Relaxed structures from a DFT study of interstitial H near the interface of amorphous Al2O3 on SnO(001)

They can include metastable forms and reference structures, such as a clean host or a free molecule. Learned potentials proposed many of the starting structures, and made any amorphous part.

A periodic cell (Al50HO123Sn48, net moment 1 μB), relaxed in r2SCAN+rVV10:
222
Lattice="10.7281 0 0 0 10.7281 0 0 0 28.4067" pbc="T T T"
Sn 1.746 1.979 1.746
Sn 7.083 1.977 1.71
Sn 4.49 4.61 1.711
Sn 9.906 4.71 1.685
Sn 7.143 7.385 1.688
Sn 9.732 10.094 1.694
Sn 1.824 7.382 1.868
Sn 4.329 9.973 1.895
O 8.51 3.376 2.789
O 5.876 5.965 2.828
O 8.56 6.06 2.831
O 0.376 8.753 2.846
O 5.683 0.598 2.882
O 0.328 0.692 2.899
O 3.145 3.291 2.933
O 0.455 3.375 2.941
O 3.196 5.971 2.896
O 0.528 6.065 2.933
O 5.745 8.64 2.916
O 8.431 8.747 2.909
O 2.991 0.619 3.002
O 8.354 0.711 2.952
O 5.824 3.282 2.956
O 3.055 8.636 3.154
Sn 9.767 2.041 4.029
Sn 7.205 4.675 3.985
Sn 9.807 7.393 4.017
Sn 4.433 1.971 4.085
Sn 1.82 4.647 4.068
Sn 4.514 7.259 4.093
Sn 7.087 10.043 4.056
Sn 1.637 10.057 4.116
Sn 1.767 1.883 6.543
Sn 7.129 1.959 6.538
Sn 4.503 4.575 6.537
Sn 9.862 4.607 6.528
Sn 1.798 7.243 6.519
Sn 7.167 7.324 6.528
Sn 4.429 9.953 6.533
Sn 9.78 9.979 6.529
O 5.754 0.597 7.63
O 5.854 5.959 7.644
O 8.537 5.986 7.639
O 0.417 8.597 7.612
O 0.398 0.545 7.681
O 3.071 0.522 7.696
O 8.437 0.625 7.67
O 0.451 3.228 7.685
O 3.148 3.204 7.659
O 5.831 3.278 7.742
O 8.507 3.303 7.679
O 0.499 5.909 7.684
O 3.169 5.887 7.664
O 3.109 8.57 7.686
O 5.788 8.646 7.676
O 8.468 8.668 7.721
Sn 4.453 1.892 8.846
Sn 9.814 1.917 8.836
Sn 1.819 4.558 8.83
Sn 7.185 4.644 8.833
Sn 4.479 7.26 8.821
Sn 9.853 7.287 8.823
Sn 1.745 9.909 8.822
Sn 7.107 9.997 8.838
Sn 1.8 1.723 11.274
Sn 4.62 4.545 11.326
Sn 9.829 4.471 11.317
Sn 1.887 7.075 11.284
Sn 7.143 7.31 11.288
Sn 9.756 9.906 11.294
Sn 7.136 1.969 11.415
Sn 4.477 9.882 11.359
O 5.752 6.095 12.233
O 8.643 6.055 12.159
O 3.195 3.033 12.322
O 0.441 8.406 12.312
O 0.403 0.376 12.393
O 8.437 0.57 12.439
O 0.511 3.045 12.416
O 0.531 5.72 12.446
O 3.172 5.716 12.444
O 3.072 0.376 12.492
O 5.759 0.627 12.454
O 3.15 8.421 12.454
O 5.853 8.713 12.542
O 8.576 3.25 12.604
O 8.529 8.656 12.621
O 5.812 3.303 12.664
Sn 9.854 7.156 13.343
Sn 1.897 4.336 13.522
Sn 4.56 7.153 13.63
Sn 1.748 9.769 13.596
Sn 4.424 1.829 13.679
Sn 9.887 1.79 13.666
Sn 7.131 10.033 13.694
Sn 7.21 4.058 14.14
H 7.208 2.288 14.713
O 10.459 4.553 15.62
Al 10.393 6.521 15.86
O 1.502 6.25 16.029
O 3.09 8.8 16.421
Al 1.372 4.519 16.5
O 0.104 8.196 16.644
O 8.948 6.069 16.922
Al 1.882 7.709 16.923
O 2.609 3.507 17.051
Al 9.537 4.399 17.119
O 8.896 0.057 17.298
O 0.574 1.635 17.298
O 8.643 2.981 17.581
O 5.835 4.063 17.637
Al 9.877 9.299 17.617
Al 3.872 9.793 17.576
Al 2.197 2.019 17.81
O 3.393 0.71 17.893
Al 9.706 1.532 17.863
O 0.299 4.709 18.048
O 8.317 8.552 17.96
O 5.658 9.415 17.968
Al 7.338 10.228 18.165
Al 6.967 2.984 18.355
Al 8.364 6.862 18.381
O 4.38 6.687 18.48
O 1.735 7.108 18.634
O 6.705 1.244 18.688
O 6.766 6.65 18.923
Al 5.741 5.157 18.999
Al 5.538 7.916 18.967
O 3.074 9.319 19.106
O 10.716 9.44 19.191
Al 0.502 5.921 19.353
O 9.595 1.251 19.588
O 9.461 6.19 19.584
O 2.203 1.952 19.677
Al 3.236 6.165 19.677
Al 3.019 0.285 19.81
O 7.08 4.084 19.79
Al 1.583 8.586 19.913
O 7.68 10.13 19.958
O 1.891 5.025 20.194
O 4.57 5.149 20.422
Al 9.539 10.095 20.43
Al 6.429 0.791 20.457
O 4.565 0.593 20.649
O 5.681 8.409 20.7
Al 2.096 3.316 20.804
O 0.545 7.29 20.768
O 2.993 7.359 21.025
Al 9.981 2.044 21.06
O 1.883 10.008 21.078
O 8.941 8.483 21.297
O 6.246 2.306 21.422
Al 9.417 6.696 21.356
Al 7.227 9.015 21.525
O 0.573 3.066 21.601
Al 7.244 3.899 21.559
O 10.051 0.418 21.82
O 3.559 3.177 21.804
O 8.846 3.164 21.822
O 7.863 5.815 21.891
Al 4.452 7.931 21.9
Al 4.623 1.802 21.962
Al 1.485 6.438 22.065
O 6.855 10.689 22.101
Al 4.34 4.853 22.215
O 10.578 5.601 22.35
O 4.985 6.504 22.727
Al 2.088 9.494 22.736
Al 10.105 3.919 22.923
O 2.627 5.298 22.897
O 6.013 4.332 23.008
O 3.85 9.222 22.959
Al 6.728 6.352 23.14
O 6.911 8.246 23.095
O 1.486 7.858 23.224
Al 10.496 0.588 23.526
Al 7.388 0.614 23.611
O 4.387 1.083 23.555
O 1.355 10.625 23.842
O 10.485 2.303 23.934
O 7.292 2.271 24.127
O 8.952 10.686 24.128
O 9.114 4.41 24.345
Al 4.666 9.983 24.347
O 3.996 3.679 24.65
Al 2.653 4.83 24.626
Al 5.864 3.359 24.671
O 6.415 10.401 24.823
O 7.142 6.629 24.85
Al 1.445 7.452 24.93
Al 6.933 8.442 24.9
Al 3.733 1.839 25.091
O 1.071 4.303 25.202
O 5.134 8.41 25.259
Al 8.388 2.99 25.424
O 2.887 6.443 25.409
O 10.672 6.727 25.468
Al 0.484 2.545 25.578
O 3.597 10.611 25.629
O 2.094 1.838 25.7
Al 10.088 5.031 25.702
Al 1.68 0.007 25.807
O 1.424 8.917 25.813
O 5.293 2.038 25.887
O 6.98 4.026 25.903
Al 9.096 10.603 25.915
O 10.692 0.593 25.996
O 8.475 8.863 26.035
Al 4.319 7.204 26.298
Al 6.317 0.743 26.423
O 8.021 1.185 26.43
Al 7.064 5.71 26.352
O 9.851 3.328 26.456
Al 9.596 7.553 26.68
O 8.77 5.979 26.869
O 5.545 6.224 27.003
O 3.421 8.236 27.439
Al 3.886 9.991 27.377
Al 1.603 8.688 27.597
O 5.522 10.509 27.593
O 2.139 10.404 27.7
O 10.688 8.141 27.904

A periodic cell (Al50HO123Sn48, charge +1), relaxed in r2SCAN+rVV10:
222
Lattice="10.7281 0 0 0 10.7281 0 0 0 28.4067" pbc="T T T"
Sn 7.122 2.06 1.64
Sn 9.947 4.762 1.618
Sn 7.15 7.476 1.619
Sn 9.757 10.135 1.634
Sn 1.797 2.061 1.698
Sn 4.506 4.733 1.655
Sn 1.836 7.475 1.86
Sn 4.332 10.09 1.861
O 8.559 3.43 2.748
O 8.576 6.112 2.734
O 0.367 0.745 2.81
O 5.712 0.713 2.824
O 5.889 6.084 2.79
O 0.376 8.81 2.844
O 8.389 0.765 2.878
O 0.503 3.425 2.901
O 3.189 3.412 2.895
O 5.87 3.397 2.87
O 0.544 6.12 2.884
O 3.213 6.092 2.878
O 5.75 8.758 2.859
O 8.435 8.796 2.874
O 3.026 0.742 3.006
O 3.057 8.753 3.141
Sn 7.238 4.764 3.906
Sn 4.485 2.095 4.028
Sn 9.809 2.089 3.954
Sn 1.844 4.729 4.021
Sn 4.542 7.375 4.049
Sn 9.804 7.435 3.959
Sn 7.106 10.131 3.989
Sn 1.647 10.157 4.077
Sn 1.84 1.999 6.486
Sn 7.189 2.051 6.456
Sn 9.877 4.645 6.453
Sn 4.512 4.74 6.486
Sn 1.82 7.364 6.485
Sn 7.188 7.424 6.482
Sn 9.825 9.996 6.476
Sn 4.47 10.111 6.495
O 0.468 0.598 7.58
O 5.826 0.743 7.619
O 8.498 0.652 7.609
O 5.867 3.421 7.634
O 0.498 5.97 7.607
O 8.54 6.02 7.585
O 5.854 6.111 7.642
O 5.822 8.804 7.648
O 3.152 0.705 7.726
O 0.499 3.289 7.654
O 8.552 3.332 7.681
O 3.186 3.382 7.666
O 3.168 6.059 7.694
O 0.443 8.645 7.661
O 3.138 8.74 7.666
O 8.5 8.695 7.756
Sn 9.88 1.938 8.751
Sn 4.534 2.064 8.785
Sn 1.817 4.673 8.764
Sn 7.202 4.728 8.761
Sn 9.867 7.299 8.77
Sn 4.509 7.424 8.775
Sn 1.785 10.039 8.775
Sn 7.16 10.113 8.777
Sn 1.835 1.859 11.228
Sn 9.942 4.498 11.178
Sn 4.541 4.728 11.249
Sn 1.903 7.318 11.223
Sn 7.095 7.465 11.203
Sn 9.893 9.892 11.296
Sn 4.53 10.171 11.289
Sn 7.303 2.072 11.64
O 0.53 5.807 12.244
O 0.6 0.406 12.311
O 3.14 3.305 12.297
O 0.292 3.086 12.444
O 8.591 5.61 12.449
O 5.855 6.214 12.366
O 3.179 8.716 12.385
O 5.881 8.879 12.372
O 3.217 0.668 12.537
O 3.189 6.024 12.475
O 0.452 8.455 12.459
O 8.653 0.429 12.562
O 5.911 0.81 12.55
O 5.823 3.561 12.553
O 8.487 8.401 12.6
Sn 9.881 7.058 13.362
Sn 1.876 4.551 13.5
O 8.159 2.843 13.607
Sn 4.489 7.431 13.613
Sn 1.878 9.943 13.632
Sn 4.454 2.088 13.668
Sn 7.206 9.969 13.674
Sn 10.159 1.654 13.815
Sn 7.005 4.936 13.783
H 7.691 2.416 14.342
O 10.461 4.467 15.655
Al 10.391 6.443 15.905
O 1.494 6.168 16.083
O 3.069 8.721 16.41
Al 1.334 4.451 16.59
O 0.089 8.131 16.64
O 8.93 5.987 16.93
O 2.576 3.386 16.973
Al 1.868 7.643 16.965
Al 9.508 4.313 17.142
O 0.539 1.553 17.305
O 8.869 10.707 17.294
O 8.601 2.887 17.551
Al 9.857 9.223 17.634
Al 3.851 9.711 17.58
O 5.795 3.967 17.663
Al 2.175 1.923 17.8
O 3.38 0.632 17.865
Al 9.676 1.448 17.887
O 8.296 8.47 17.954
O 5.635 9.33 17.967
O 0.263 4.621 18.092
Al 7.314 10.141 18.181
Al 6.939 2.9 18.382
Al 8.34 6.785 18.396
O 4.338 6.622 18.485
O 6.684 1.158 18.691
O 1.693 7.04 18.656
O 6.735 6.569 18.912
Al 5.725 5.071 19.021
Al 5.509 7.835 18.979
O 3.033 9.25 19.097
O 10.688 9.366 19.206
Al 0.479 5.85 19.398
O 9.553 1.183 19.603
O 9.437 6.123 19.599
O 2.191 1.877 19.661
Al 3.223 6.092 19.707
Al 2.996 0.208 19.824
O 7.079 4.012 19.796
Al 1.563 8.509 19.939
O 7.66 10.045 19.963
O 1.884 4.942 20.184
O 4.563 5.084 20.439
Al 6.409 0.712 20.468
Al 9.516 10.012 20.457
O 4.544 0.518 20.651
O 5.657 8.332 20.705
Al 2.077 3.237 20.804
O 0.523 7.214 20.791
O 2.971 7.297 21.036
Al 9.957 1.97 21.078
O 1.869 9.937 21.087
O 8.917 8.408 21.314
O 6.224 2.236 21.414
Al 9.386 6.621 21.379
Al 7.202 8.939 21.539
O 0.551 2.996 21.59
Al 7.224 3.826 21.576
O 10.04 0.343 21.832
O 3.539 3.104 21.801
O 8.824 3.091 21.838
O 7.835 5.745 21.899
Al 4.435 7.859 21.92
Al 4.603 1.731 21.967
Al 1.456 6.375 22.103
O 6.841 10.62 22.104
Al 4.316 4.777 22.237
O 10.554 5.526 22.36
O 4.957 6.428 22.744
Al 2.073 9.429 22.752
Al 10.084 3.845 22.94
O 2.601 5.228 22.907
O 5.994 4.258 23.013
O 3.833 9.157 22.966
O 6.877 8.174 23.102
Al 6.701 6.278 23.154
O 1.466 7.796 23.244
Al 10.481 0.52 23.546
Al 7.368 0.55 23.618
O 4.37 1.017 23.557
O 10.476 2.241 23.933
O 1.343 10.562 23.851
O 7.271 2.207 24.133
O 8.93 10.62 24.13
O 9.091 4.342 24.357
Al 4.647 9.916 24.358
O 3.977 3.616 24.646
Al 2.633 4.767 24.642
Al 5.843 3.292 24.681
O 6.395 10.336 24.826
O 7.123 6.562 24.858
Al 6.912 8.375 24.91
Al 1.426 7.39 24.955
Al 3.711 1.773 25.094
O 1.049 4.242 25.21
O 5.114 8.345 25.264
Al 8.364 2.922 25.441
O 2.869 6.379 25.425
O 10.649 6.663 25.479
Al 0.465 2.484 25.584
O 3.58 10.552 25.634
O 2.075 1.778 25.705
Al 10.066 4.967 25.714
O 1.405 8.857 25.83
Al 1.661 10.675 25.818
O 5.27 1.974 25.892
O 6.956 3.962 25.914
Al 9.074 10.537 25.919
O 10.67 0.531 25.985
O 8.451 8.799 26.038
Al 4.302 7.148 26.314
Al 6.3 0.679 26.422
O 8.002 1.124 26.431
Al 7.043 5.646 26.362
O 9.831 3.261 26.465
Al 9.572 7.491 26.69
O 8.747 5.914 26.882
O 5.531 6.17 27.019
Al 3.866 9.942 27.384
O 3.41 8.188 27.451
Al 1.581 8.636 27.618
O 5.514 10.441 27.592
O 2.114 10.357 27.702
O 10.66 8.086 27.912

A periodic cell (Al50HO123Sn48, charge +1), relaxed in r2SCAN+rVV10:
222
Lattice="10.7281 0 0 0 10.7281 0 0 0 28.4067" pbc="T T T"
Sn 9.947 4.723 1.641
Sn 7.172 7.321 1.649
Sn 7.099 1.908 1.671
Sn 1.766 2.051 1.711
Sn 4.526 4.61 1.671
Sn 9.747 10.107 1.657
Sn 1.852 7.468 1.851
Sn 4.34 9.972 1.869
O 8.542 3.323 2.681
O 0.341 0.768 2.84
O 5.919 5.902 2.833
O 3.238 6.04 2.815
O 8.603 6.006 2.83
O 5.761 8.579 2.845
O 8.451 8.694 2.842
O 5.694 0.534 2.903
O 3.004 0.685 2.946
O 5.854 3.217 2.908
O 3.176 3.359 2.927
O 0.483 3.451 2.948
O 0.569 6.144 2.897
O 0.392 8.831 2.851
O 8.364 0.66 2.956
O 3.071 8.698 3.178
Sn 7.251 4.603 3.936
Sn 4.448 1.976 4.05
Sn 9.778 2.059 3.978
Sn 1.86 4.724 4.029
Sn 9.832 7.401 3.98
Sn 7.105 9.974 4.018
Sn 4.547 7.255 4.053
Sn 1.65 10.139 4.083
Sn 7.13 1.83 6.506
Sn 1.772 2.006 6.515
Sn 4.546 4.588 6.512
Sn 9.908 4.618 6.499
Sn 7.216 7.202 6.505
Sn 1.85 7.375 6.519
Sn 4.453 9.958 6.515
Sn 9.816 9.979 6.52
O 3.077 0.643 7.631
O 8.533 3.195 7.565
O 3.231 6.009 7.628
O 5.833 8.536 7.609
O 5.758 0.481 7.732
O 8.439 0.519 7.731
O 0.402 0.666 7.665
O 5.847 3.17 7.696
O 3.159 3.327 7.684
O 5.914 5.856 7.732
O 8.593 5.873 7.718
O 0.553 6.032 7.664
O 8.522 8.552 7.67
O 0.467 8.717 7.704
O 0.47 3.348 7.768
O 3.161 8.69 7.774
Sn 4.453 1.902 8.815
Sn 9.807 1.928 8.79
Sn 7.239 4.499 8.791
Sn 1.863 4.686 8.795
Sn 4.54 7.275 8.798
Sn 9.894 7.289 8.811
Sn 7.14 9.86 8.817
Sn 1.784 10.052 8.816
Sn 9.902 4.463 11.223
Sn 4.477 4.676 11.163
Sn 7.234 1.741 11.337
Sn 1.774 1.87 11.307
Sn 1.959 7.459 11.292
Sn 9.795 9.934 11.327
Sn 7.167 6.976 11.38
Sn 4.565 9.948 11.775
O 8.562 3.063 12.32
O 3.241 3.372 12.329
O 0.628 5.969 12.273
O 3.309 6.076 12.3
O 0.327 0.603 12.443
O 8.623 8.364 12.398
O 0.506 3.268 12.534
O 5.946 5.432 12.522
O 8.654 5.728 12.487
O 0.515 8.639 12.519
O 8.266 0.294 12.578
O 3.056 0.704 12.642
O 5.965 8.242 12.69
O 3.207 8.695 12.811
O 5.976 2.505 12.901
H 5.985 0.848 13.406
Sn 9.977 7.127 13.358
Sn 1.894 4.659 13.482
O 5.591 10.685 13.562
Sn 9.874 1.902 13.689
Sn 7.222 4.229 13.719
Sn 4.501 7.111 13.824
Sn 1.717 10.025 13.813
Sn 4.094 2.171 13.935
Sn 7.393 9.478 13.898
O 10.497 4.553 15.614
Al 10.416 6.534 15.9
O 1.517 6.254 16.083
O 3.096 8.788 16.36
Al 1.356 4.536 16.572
O 0.115 8.213 16.638
O 8.944 6.059 16.897
O 2.586 3.456 16.956
Al 1.895 7.723 16.964
Al 9.519 4.378 17.088
O 8.875 0.045 17.279
O 0.546 1.615 17.264
O 8.618 2.963 17.54
Al 3.864 9.786 17.544
O 5.796 4.027 17.641
Al 9.862 9.293 17.621
O 3.394 0.706 17.823
Al 2.178 1.988 17.771
Al 9.684 1.519 17.859
O 8.305 8.534 17.946
O 5.642 9.396 17.942
O 0.266 4.693 18.058
Al 7.324 10.209 18.164
Al 6.95 2.965 18.353
Al 8.346 6.844 18.369
O 4.332 6.702 18.456
O 1.699 7.105 18.644
O 6.691 1.223 18.669
O 6.737 6.626 18.875
Al 5.731 5.127 19
Al 5.518 7.897 18.951
O 3.011 9.325 19.046
O 10.691 9.43 19.195
Al 0.48 5.911 19.375
O 9.569 1.247 19.576
O 2.191 1.938 19.631
O 9.438 6.183 19.576
Al 3.223 6.161 19.682
Al 2.995 0.271 19.799
O 7.078 4.072 19.776
Al 1.561 8.574 19.921
O 7.664 10.113 19.947
O 1.887 5.003 20.156
Al 6.412 0.776 20.446
O 4.563 5.153 20.41
Al 9.516 10.074 20.439
O 4.545 0.578 20.623
O 5.662 8.392 20.679
Al 2.079 3.298 20.776
O 0.523 7.275 20.772
O 2.974 7.366 21.011
Al 9.961 2.031 21.054
O 1.881 9.999 21.066
O 8.917 8.468 21.294
O 6.225 2.296 21.395
Al 9.387 6.681 21.357
Al 7.202 9.001 21.521
O 0.557 3.055 21.567
Al 7.227 3.885 21.555
O 10.04 0.404 21.81
O 3.544 3.165 21.77
O 8.828 3.151 21.814
Al 4.604 1.789 21.945
O 7.836 5.805 21.877
Al 4.439 7.921 21.896
Al 1.456 6.437 22.082
O 6.836 10.68 22.086
Al 4.319 4.838 22.209
O 10.555 5.585 22.338
O 4.959 6.488 22.718
Al 2.078 9.49 22.732
Al 10.086 3.903 22.919
O 2.603 5.286 22.878
O 3.837 9.216 22.945
O 5.994 4.319 22.99
Al 6.702 6.336 23.133
O 6.876 8.233 23.082
O 1.468 7.857 23.223
Al 10.48 0.578 23.525
O 4.367 1.075 23.535
Al 7.366 0.606 23.6
O 1.342 10.62 23.83
O 10.476 2.297 23.91
O 7.27 2.265 24.11
O 8.93 10.676 24.11
O 9.09 4.399 24.332
Al 4.648 9.973 24.339
O 3.975 3.672 24.622
Al 2.631 4.823 24.614
Al 5.842 3.349 24.66
O 7.122 6.619 24.838
O 6.394 10.393 24.809
Al 1.424 7.45 24.933
Al 6.912 8.432 24.892
Al 3.71 1.83 25.073
O 1.047 4.298 25.181
O 5.113 8.401 25.246
Al 8.363 2.98 25.418
O 2.866 6.435 25.395
O 10.649 6.721 25.457
Al 0.465 2.541 25.562
O 3.576 10.605 25.612
O 2.074 1.835 25.687
Al 10.063 5.025 25.69
Al 1.66 0.004 25.8
O 1.396 8.916 25.812
O 5.269 2.03 25.87
O 6.956 4.018 25.892
Al 9.073 10.594 25.9
O 10.669 0.589 25.966
O 8.452 8.855 26.022
Al 7.042 5.701 26.343
Al 4.298 7.198 26.287
Al 6.296 0.737 26.41
O 8 1.181 26.41
O 9.83 3.318 26.441
Al 9.574 7.546 26.672
O 8.748 5.968 26.857
O 5.524 6.217 26.992
O 3.4 8.234 27.421
Al 3.865 9.986 27.36
Al 1.58 8.688 27.599
O 5.503 10.5 27.576
O 2.12 10.407 27.69
O 10.663 8.134 27.898

A periodic cell (Al50HO123Sn48, charge +1), relaxed in r2SCAN+rVV10:
222
Lattice="10.7281 0 0 0 10.7281 0 0 0 28.4067" pbc="T T T"
Sn 9.928 4.721 1.634
Sn 7.166 7.416 1.637
Sn 1.7 1.976 1.705
Sn 7.034 2.001 1.659
Sn 4.501 4.618 1.661
Sn 9.714 10.099 1.65
Sn 1.849 7.382 1.841
Sn 4.301 9.977 1.868
O 8.49 3.4 2.708
O 5.915 5.987 2.766
O 8.601 6.085 2.772
O 0.382 8.756 2.796
O 5.628 0.62 2.854
O 0.272 0.693 2.884
O 8.297 0.735 2.89
O 3.122 3.288 2.863
O 0.432 3.377 2.935
O 3.237 5.969 2.867
O 0.569 6.066 2.913
O 5.752 8.662 2.876
O 8.438 8.771 2.902
O 2.935 0.617 2.965
O 5.804 3.305 2.953
O 3.059 8.631 3.158
Sn 7.223 4.7 3.921
Sn 4.39 1.982 4.037
Sn 9.716 2.056 3.975
Sn 1.834 4.644 4.025
Sn 4.544 7.261 4.049
Sn 9.826 7.402 3.97
Sn 7.064 10.069 4.01
Sn 1.607 10.058 4.078
Sn 1.7 1.889 6.51
Sn 7.059 1.987 6.477
Sn 4.52 4.584 6.497
Sn 9.896 4.625 6.492
Sn 1.842 7.251 6.521
Sn 7.206 7.351 6.496
Sn 4.39 9.942 6.51
Sn 9.763 9.976 6.506
O 5.683 0.606 7.622
O 8.359 0.646 7.618
O 3.105 3.209 7.598
O 8.48 3.322 7.607
O 5.917 5.982 7.623
O 8.599 6.009 7.62
O 0.433 8.602 7.618
O 2.993 0.52 7.664
O 0.312 0.557 7.718
O 0.419 3.235 7.746
O 0.565 5.913 7.707
O 3.239 5.884 7.689
O 5.802 8.662 7.685
O 5.793 3.296 7.781
O 3.13 8.562 7.755
O 8.48 8.691 7.772
Sn 4.383 1.898 8.793
Sn 9.731 1.932 8.769
Sn 1.852 4.554 8.807
Sn 7.212 4.666 8.779
Sn 4.533 7.251 8.808
Sn 9.885 7.286 8.806
Sn 1.719 9.919 8.811
Sn 7.08 10.035 8.777
Sn 7.188 1.787 11.14
Sn 9.863 4.471 11.242
Sn 1.671 1.751 11.287
Sn 1.979 7.126 11.272
Sn 7.178 7.371 11.341
Sn 9.784 9.891 11.261
Sn 4.407 9.916 11.387
Sn 4.635 4.469 11.494
O 8.348 0.506 12.312
O 8.689 5.957 12.313
O 0.477 8.474 12.299
O 3.113 3.01 12.391
O 8.305 3.251 12.434
O 0.63 5.804 12.405
O 2.939 0.362 12.5
O 0.281 0.452 12.479
O 0.358 3.125 12.491
O 3.317 5.763 12.505
O 6.033 6.018 12.539
O 5.677 0.86 12.574
O 3.16 8.445 12.564
O 8.552 8.601 12.641
O 5.843 8.773 12.555
H 6.074 2.719 13.088
O 5.598 3.532 13.326
Sn 9.97 7.191 13.369
Sn 9.72 1.867 13.63
Sn 1.863 4.414 13.566
Sn 1.654 9.785 13.661
Sn 7.11 10.072 13.683
Sn 4.067 1.692 13.85
Sn 7.381 4.806 13.789
Sn 4.535 7.221 13.756
O 10.495 4.572 15.625
Al 10.434 6.532 15.907
O 1.543 6.254 16.054
O 3.116 8.801 16.388
Al 1.382 4.533 16.563
O 0.133 8.204 16.654
O 8.963 6.074 16.916
O 2.62 3.483 17.01
Al 1.918 7.719 16.956
Al 9.537 4.395 17.11
O 8.907 0.051 17.289
O 0.573 1.642 17.266
O 8.643 2.972 17.553
O 5.837 4.05 17.643
Al 9.889 9.297 17.633
Al 3.885 9.794 17.568
Al 2.202 2.005 17.797
O 3.407 0.711 17.859
Al 9.713 1.529 17.865
O 8.327 8.546 17.951
O 5.667 9.409 17.958
O 0.294 4.71 18.057
Al 7.349 10.221 18.173
Al 6.975 2.977 18.365
Al 8.369 6.858 18.387
O 4.367 6.699 18.469
O 1.732 7.106 18.643
O 6.716 1.235 18.682
O 6.764 6.642 18.903
Al 5.754 5.143 19.007
Al 5.539 7.909 18.967
O 3.054 9.324 19.076
O 10.72 9.436 19.203
Al 0.506 5.92 19.378
O 9.602 1.256 19.583
O 9.463 6.186 19.587
O 2.205 1.944 19.656
Al 3.247 6.162 19.686
Al 3.018 0.278 19.813
O 7.098 4.081 19.789
Al 1.592 8.577 19.928
O 7.691 10.123 19.957
O 1.905 5.011 20.174
O 4.584 5.154 20.42
Al 9.543 10.082 20.446
Al 6.435 0.784 20.458
O 4.568 0.588 20.638
O 5.684 8.404 20.694
Al 2.1 3.307 20.796
O 0.549 7.281 20.774
O 2.997 7.367 21.019
Al 9.985 2.039 21.064
O 1.899 10.005 21.077
O 8.941 8.474 21.301
O 6.249 2.303 21.41
Al 9.411 6.687 21.367
Al 7.228 9.009 21.532
O 0.578 3.063 21.59
Al 7.249 3.893 21.566
O 10.058 0.413 21.821
O 3.566 3.172 21.788
O 8.85 3.159 21.823
O 7.86 5.811 21.89
Al 4.459 7.928 21.905
Al 4.628 1.797 21.958
Al 1.482 6.439 22.083
O 6.859 10.686 22.097
Al 4.342 4.846 22.218
O 10.578 5.594 22.349
O 4.983 6.497 22.727
Al 2.095 9.495 22.741
Al 10.107 3.911 22.929
O 2.626 5.293 22.89
O 6.016 4.326 23.004
O 3.856 9.221 22.957
Al 6.725 6.344 23.144
O 6.904 8.241 23.095
O 1.488 7.86 23.227
Al 10.497 0.585 23.534
O 4.389 1.081 23.548
Al 7.386 0.612 23.612
O 1.36 10.628 23.839
O 10.489 2.303 23.927
O 7.291 2.27 24.124
O 8.949 10.682 24.123
O 9.11 4.408 24.344
Al 4.668 9.979 24.349
O 3.996 3.677 24.637
Al 2.652 4.827 24.623
Al 5.863 3.355 24.672
O 6.414 10.399 24.823
O 7.14 6.625 24.851
Al 1.444 7.451 24.935
Al 6.933 8.439 24.903
Al 3.731 1.836 25.085
O 1.068 4.303 25.192
O 5.134 8.407 25.259
Al 8.385 2.988 25.427
O 2.887 6.44 25.405
O 10.669 6.726 25.469
Al 0.484 2.546 25.574
O 3.596 10.61 25.623
O 2.094 1.84 25.697
Al 10.085 5.03 25.701
Al 1.679 0.009 25.804
O 1.416 8.919 25.81
O 5.289 2.035 25.883
O 6.977 4.024 25.904
Al 9.093 10.601 25.912
O 10.689 0.594 25.98
O 8.473 8.861 26.034
Al 4.319 7.202 26.297
Al 6.315 0.742 26.423
O 8.019 1.184 26.427
Al 7.062 5.708 26.354
O 9.851 3.326 26.454
Al 9.594 7.552 26.682
O 8.768 5.976 26.872
O 5.545 6.225 27.009
O 3.417 8.237 27.43
Al 3.883 9.99 27.369
Al 1.6 8.69 27.592
O 5.519 10.508 27.593
O 2.135 10.406 27.694
O 10.687 8.141 27.907
